Calculated properties

optB88-vdW//rev-vdW-DF2 gives the reaction cyclo[C(CH2CH2)CH(O)CHCHCHCH]* → cyclo[C(CH2CH)CH(O)CHCHCHCH]* + H* on Ru(10-11) (remark: not checked against measurements) a reaction energy with each species adsorbed separately of -0.31 eV. r2SCAN predicts that a-InGaZnO<sub>4</sub> (cooled at 270 K/ps) with interstitial H (remark: a learned potential made the glass; not checked against measurements; the RPA puts such levels lower in energy) has an inter-sample SD of the (+1/-1) defect transition level from each charge state's minimum-energy site (non-hydride configurations excluded at q = -1) of 0.11 eV. ωB97M-V//ωB97X-D3(BJ) gives gaseous Si(OH)2 (name: dihydroxosilicon) a Si 3s character of the orbital vacated on vertical ionization of 45 %, a Si 3p character of the orbital vacated on vertical ionization of 26 %, an O 2p character of the orbital vacated on vertical ionization of 21 % and a hole-orbital RMS radius (vertical ionisation) of 1.6 angstrom. r2SCAN+rVV10 gives La substituting for Hf at the 180° domain wall on (010) in ferroelectric orthorhombic (Pca2_1) Hf<sub>0.5</sub>Zr<sub>0.5</sub>O<sub>2</sub> (with the tetragonal pattern kept and the polar layers in register, cations ordered in planes that alternate along c, at -2% biaxial strain across the polar axis, charge -1, defect at (0, 0, 0) of the non-polar parent's cell, one defect per 53 Å² of wall, wall moving with oxygen staying in its cation tetrahedron) (remark: not checked against measurements; the periodic cell distorts the wall's potential step; a lower state, in which the wall leaves or distant rows reverse, isn't counted; corrected for a drift in the clean cell's energy; uncorrected for its images' field, which can attract the wall) a barrier to the wall stepping through the defect in the more favorable direction of 0.205 eV and a domain-wall step barrier through the defect, harder direction of 0.240 eV. transition-state theory on HSE06-D3(BJ)//r2SCAN+rVV10 with a ωB97M-V cluster correction predicts that the etch step (*O)3Si(CH3) + H(g) → (*O)3Si(CH2•) + H2(g) (H• taking H) on α-cristobalite SiO<sub>2</sub>(101) surface with 4.9 single silanols/nm² (supercell cross-section 1.63 nm²) (remark: r2SCAN+rVV10 missed its lab check on barriers; semilocal DFT tends to lower or remove radicals' barriers) has a log10 of the forward rate per vacant site (s⁻¹) from the gas at a reactant partial pressure of 1 Torr and 25 °C of -1.8, a log10 of the forward rate per vacant site (s⁻¹) from the gas at a reactant partial pressure of 1 Torr and 250 °C of 1.2 and a log10 of the forward rate per vacant site (s⁻¹) from the gas at a reactant partial pressure of 1 Torr and 600 °C of 2.9. r2SCAN-D4//ωB97X-D3(BJ) gives the gas-phase dissociative electron attachment e⁻ + GaOI → GaI + O⁻ (remark: not checked against measurements) an E<sub>th</sub> (thermochemical, 0 K) of 1.93 eV. HSE06 gives interstitial As in Ge4Se3S (space group P-1) (an ordered alloy) a shortest As–S bond length, q = +3 of 2.26 angstrom, a shortest As–Se bond length, q = +1 of 2.36 angstrom and a shortest As–S bond length, q = -1 of 2.19 angstrom. r2SCAN + a Boltzmann size-effect model predicts that anti-post-perovskite V<sub>3</sub>PN (single-crystalline, specularity parameter p = 0, average over crystal orientations) (remark: not checked against measurements; its bulk resistivity comes from a calculation that missed its lab check; the mean free path is too short for Boltzmann transport to be reliable) has a resistivity of a 5 nm wide square wire at 295 K of 91.9 μΩ-cm, a resistivity of a 10 nm wide square wire at 295 K of 79.2 μΩ-cm, a resistivity of a 20 nm wide square wire at 295 K of 73.3 μΩ-cm and a resistivity of a 50 nm wide square wire at 295 K of 69.9 μΩ-cm. B2GP-PLYP-D3(BJ)//ωB97X-D3(BJ) predicts that gaseous WO(NH2) (name: amidooxotungsten) (remark: the doublet is spin-contaminated, so the true gap may differ much) has an electronic energy of the doublet relative to the quartet of 0.28 eV. binary-encounter-Bethe (BEB) theory on Hartree-Fock orbitals with an ωB97M-V threshold gives gaseous SiCl2(OEt) (name: dichloro(ethoxo)silicon) (remark: not checked against measurements) a k<sub>iz</sub> (Maxwellian, T<sub>e</sub> = 2 eV) of 3.1e-16 m³/s, a k<sub>iz</sub> (Maxwellian, T<sub>e</sub> = 3 eV) of 2.5e-15 m³/s, a k<sub>iz</sub> (Maxwellian, T<sub>e</sub> = 5 eV) of 1.7e-14 m³/s and a k<sub>iz</sub> (Maxwellian, T<sub>e</sub> = 10 eV) of 9.7e-14 m³/s. ωB97M-V//r2SCAN+rVV10 gives PO(OMe)3 adsorbed on hydroxylated α-Al2O3(0001), with 15.3 bridging OH per nm² (associative (non-dissociative) adsorption at 0.73 nm⁻²) (remark: not checked against measurements) an adsorption energy, defined as E(adsorbate/surface) − E(surface) − E(free adsorbate) of -0.88 eV. PBEsol (partly with r2SCAN force constants) + T-matrix and Boltzmann transport gives the Fe interstitial in cubic In<sub>2</sub>O<sub>3</sub> (net charge: +2, unpaired electrons: 4, free-carrier scattering omitted) (remark: the same calculation in r2SCAN missed its lab check on dopants that give free carriers; the defect's scattering is probably a little low; leaves out scattering by the defect's spin or reorientation; may not be converged in the phonon mesh; rough, as an atom is too loosely held to be harmonic) a defect concentration giving Δκ<sub>L</sub>/κ<sub>L</sub>,0 = −10% at 300 K of 8.6e+18 cm^-3 and a defect concentration giving Δκ<sub>L</sub>/κ<sub>L</sub>,0 = −50% at 300 K of 1.7e+20 cm^-3.